Computed values

Task: estimate the B2GP-PLYP-D3(BJ)//ωB97X-D3(BJ) result for the gas-phase dissociative ionization e⁻ + Hf(NH2)2(NMe2)2 → Hf(NH2)2(NMe2) + NMe2⁺ (rearranged) + 2 e⁻ (remark: not checked against measurements).
Answer: thermochemical reaction threshold ΔE(0 K) 9.87 eV

Q: What does DD-r2SCAN give for the F_O-La_Hf associate in HfSiO4 (I41/amd) (lowest-energy configuration for each charge state) (remark: not checked against measurements)?
A: The relaxation volume (charge state +1, electron reservoir at the VBM) is 18.3 Å^3 and the ΔV_rel (q = +1, EF = EC) is 22.2 Å^3.

Q: What does rev-vdW-DF2 give for Ag in place of one Si atom in the top plane of the Si-terminated C49-TiSi2(021) surface (axes a < c < b) (remark: this method missed its lab check on pure metals; the real surface would probably be partly covered by its own adatoms)?
A: The energy to replace one silicon atom with silver using the elemental solids as reservoirs is 0.51 eV and the E_seg (vs. equivalent site 5.4 Å deep, negative when this site is preferred) is -1.14 eV.

Q: What does HSE06 + one-dimensional multiphonon theory give for the Al_Si-O_N associate in β-Si3N4 (N site surrounded by 3 Si atoms averaging 1.73 Å away, m_tot(q = -1) = 1 μB, m_tot(q = -2) = 0 μB) (remark: one charge is never the lowest (negative U); the pair isn't bound at some charges; such values missed their lab check badly, and real capture can be far faster)?
A: The direct nonradiative multiphonon electron capture cross section at T = 300 K, initial charge state -1 is 1e-18 cm², the direct nonradiative multiphonon electron capture cross section at T = 150 K, initial charge state -1 is 1.5e-19 cm², the direct nonradiative multiphonon electron capture cross section at T = 450 K, initial charge state -1 is 2.4e-18 cm², the Cn (300 K, direct multiphonon capture, defect charge q = -1 before capture) is 1.5e-11 cm³/s and the apparent activation energy for thermally activated electron capture, from σn(T) near 300 K, capture at charge -1 is 0.06 eV.

Task: estimate the DFT-r2SCAN result for zirconium replacing Hf at the (-111) twin boundary in monoclinic HfO2 (substituting on the most compressed Hf site, charge 0, one solute atom per 1.32 nm²) (remark: not checked against measurements).
Answer: E_seg vs. substitutional solute in bulk HfO2 (E_seg < 0: segregation favored) 0.00 eV

Task: estimate the HSE06-D3(BJ)//r2SCAN+rVV10 result for the reaction Si-H* + Si(NMe2)4 → Si-Si(NMe2)3* + HNMe2 (ligand exchange on a hydrogen-ended surface) on H-terminated Si(100)-(2×1) with one H per dimer atom (simulation box cross-sectional area: 1.18 nm2) (remark: its k-points omit Γ, so the gap may be too wide; the saddle covers only part of the step).
Answer: computed E_LUMO − E_HOMO of the thin slab in the TS configuration (surface states counted) 2.09 eV

Q: What does HSE06 on r2SCAN+rVV10 geometries give for Sr/Zr co-doped zinc-blende AlN (12.5% Sr and 12.5% Zr, as fractions of cation sites) (zero external stress, random alloy modelled by one Al36Sr6Zr6N48 SQS) (remark: not checked against measurements)?
A: The VBM position with the wurtzite VBM as zero, anion-aligned is -0.37 eV and the conduction band edge position relative to the wurtzite conduction band edge, aligned at the anions is -0.03 eV.

Q: What does ωB97M-V/SMD//B3LYP-D4 give for the aqueous cleavage of the Ge-Ge bond of GeH3-GeH3 (a cluster model of germanium) by HF with H3O⁺ (adduct-free direct pathway, 1 M etchant as a preformed complex, 3 added explicit waters) (remark: this method missed its lab check; a lower path may exist; ωB97M-V's barriers for Ge and SiGe are far above those from measured etch rates)?
A: The electronic part (gas phase) of the Gibbs activation barrier at 25 °C is 223.0 kJ/mol, the ΔΔG‡_solv (continuum model, 25 °C) is -97.1 kJ/mol, the zero-point vibrational energy (ZPVE) contribution to the Gibbs energy of activation at 25 °C is 3.3 kJ/mol, the thermal enthalpy contribution to ΔG‡ at 25 °C is 1.2 kJ/mol and the entropic contribution (−TΔS‡) to the Gibbs free energy of activation at 25 °C is 47.0 kJ/mol.

Q: What does DFT-HSE06 give for Ir_In in InAl3P4 (P-43m) (ordered phase of the alloy) (remark: a charge may not be stable)?
A: The lowest stable charge state is -2 e.

Q: What does r2SCAN+rVV10//rev-vdW-DF2 give for the reaction Al(C2H5)Cl* → AlCl* + C2H5* on Al/Cu-terminated θ-CuAl2(101) (remark: the same calculation in rev-vdW-DF2 missed its lab check)?
A: The activation barrier relative to the adsorbed reactant is 0.63 eV.

Task: estimate the ωB97X-D3(BJ) result for gaseous Pt(NH2)Cl(CO)2.
Answer: permanent dipole moment 4.24 D

Q: What does HSE06 on r2SCAN geometries give for a Zn atom (bonded to 4 O; 3.59 Å from the defect) at an O vacancy with one H 4.4 Å away (charge -1; as H on metal; the missing O was bonded to 3 In; the metals nearest to the vacant site are In at 1.5 Å, In at 2.2 Å, Ga at 2.5 Å, In at 2.7 Å and In at 3.5 Å) in amorphous mixed oxide of indium, gallium and zinc in the atomic proportions 3:1:2 (remark: such values missed their lab check; a learned potential made the glass; it may ionize in a larger cell; metals trap two of the electrons, and in HSE06 such forms are almost never as stable as charge +1; includes a lasting rearrangement of the glass)?
A: The ⁶⁷Zn quadrupolar coupling constant C_Q is 15.1 MHz.